First-principles data

[r2SCAN+U+rVV10] Tl2MnCl4 (space group P21/m): field gradient Vzz (Mn) = -1.21 ×10²¹ V/m², field gradient's asymmetry (Mn) = 0.44, quadrupole coupling size (Mn) = 9.65 MHz, highest NQR line (Mn) = 2.80 MHz
[r2SCAN+rVV10] SrIn2P2 (space group P63/mmc): field gradient Vzz (Sr) = 0.177 ×10²¹ V/m², field gradient's asymmetry (Sr) = 0.00, quadrupole coupling size (Sr) = 1.31 MHz, highest NQR line (Sr) = 0.218 MHz, field gradient Vzz (In) = -10.5 ×10²¹ V/m², field gradient's asymmetry (In) = 0.00
[r2SCAN+rVV10] K2NaAgSe2 (space group Ibam): field gradient Vzz (K) = 1.03 ×10²¹ V/m², field gradient's asymmetry (K) = 0.39, quadrupole coupling size (K) = 1.50 MHz, highest NQR line (K) = 0.769 MHz, field gradient Vzz (Na) = -0.28 ×10²¹ V/m², field gradient's asymmetry (Na) = 0.55
[r²SCAN] orthorhombic Al5Pd2Sr (space group Immm, No. 71): field gradient Vzz (Sr) = 6.45 ×10²¹ V/m², field gradient's asymmetry (Sr) = 0.13, quadrupole coupling size (Sr) = 47.5 MHz, highest NQR line (Sr) = 7.91 MHz, field gradient Vzz (Pd) = -0.79 ×10²¹ V/m², field gradient's asymmetry (Pd) = 0.51
[r²SCAN] La3Rh2In3Ge (space group P-62m): field gradient Vzz (La) = -7.83 ×10²¹ V/m², field gradient's asymmetry (La) = 0.68, quadrupole coupling size (La) = 39.0 MHz, highest NQR line (La) = 7.95 MHz, field gradient Vzz (Rh) = 14.7 ×10²¹ V/m², field gradient's asymmetry (Rh) = 0.00
[r²SCAN] MgSn5 (space group C2/m): field gradient Vzz (Mg) = 0.43 ×10²¹ V/m², field gradient's asymmetry (Mg) = 0.05, quadrupole coupling size (Mg) = 2.05 MHz, highest NQR line (Mg) = 0.615 MHz
[r2SCAN+U] monoclinic Pu2Br2Cl3 (space group C2/m, No. 12): field gradient Vzz (Br) = 7.67 ×10²¹ V/m², field gradient's asymmetry (Br) = 0.65, quadrupole coupling size (Br) = 57.2 MHz, highest NQR line (Br) = 30.6 MHz
[r²SCAN] Ba2Zn3Ga4Sn (space group P-4m2): field gradient Vzz (Ba) = -3.91 ×10²¹ V/m², field gradient's asymmetry (Ba) = 0.96, quadrupole coupling size (Ba) = 22.3 MHz, highest NQR line (Ba) = 12.8 MHz, field gradient Vzz (Sn) = -11.6 ×10²¹ V/m², field gradient's asymmetry (Sn) = 0.00
[r²SCAN] tetragonal Cu8Ni4La (space group I4/mmm, No. 139): field gradient Vzz (La) = 2.02 ×10²¹ V/m², field gradient's asymmetry (La) = 0.00, quadrupole coupling size (La) = 10.1 MHz, highest NQR line (La) = 2.16 MHz, field gradient Vzz (Ni) = 2.95 ×10²¹ V/m², field gradient's asymmetry (Ni) = 0.99
[r²SCAN] hexagonal Al6Pd4Sr (space group P-6m2, No. 187): field gradient Vzz (Sr) = -3.79 ×10²¹ V/m², field gradient's asymmetry (Sr) = 0.00, quadrupole coupling size (Sr) = 27.9 MHz, highest NQR line (Sr) = 4.65 MHz
[r²SCAN] Pd6SbTe2 (space group I4mm): field gradient Vzz (Sb) = -0.12 ×10²¹ V/m², field gradient's asymmetry (Sb) = 0.00, quadrupole coupling size (Sb) = 1.59 MHz, highest NQR line (Sb) = 0.477 MHz
[r²SCAN] tetragonal Zn2Rh4NiTi (space group P4/mmm, No. 123): field gradient Vzz (Ti) = -0.31 ×10²¹ V/m², field gradient's asymmetry (Ti) = 0.00, quadrupole coupling size (Ti) = 1.85 MHz, highest NQR line (Ti) = 0.395 MHz, field gradient Vzz (Ni) = 1.24 ×10²¹ V/m², field gradient's asymmetry (Ni) = 0.00
[r²SCAN] tetragonal Sn3ZnAu4Sr2 (space group P-4m2, No. 115): field gradient Vzz (Sr) = 1.25 ×10²¹ V/m², field gradient's asymmetry (Sr) = 0.19, quadrupole coupling size (Sr) = 9.25 MHz, highest NQR line (Sr) = 1.54 MHz, field gradient Vzz (Zn) = 1.15 ×10²¹ V/m², field gradient's asymmetry (Zn) = 0.00
[r²SCAN] tetragonal GaCaN (space group P4/nmm, No. 129): field gradient Vzz (Ca) = 2.96 ×10²¹ V/m², field gradient's asymmetry (Ca) = 0.00, quadrupole coupling size (Ca) = 2.92 MHz, highest NQR line (Ca) = 0.625 MHz, field gradient Vzz (Ga) = -19.3 ×10²¹ V/m², field gradient's asymmetry (Ga) = 0.00
[r²SCAN] tetragonal TiYAs (space group P4/nmm, No. 129): field gradient Vzz (Y) = -2.87 ×10²¹ V/m², field gradient's asymmetry (Y) = 0.00, field gradient Vzz (Ti) = 1.93 ×10²¹ V/m², field gradient's asymmetry (Ti) = 0.00, quadrupole coupling size (Ti) = 11.5 MHz, highest NQR line (Ti) = 2.47 MHz
[r2SCAN+rVV10] cubic Cr5LiTe8 (space group F-43m, No. 216): field gradient Vzz (Li) = 0.00 ×10²¹ V/m²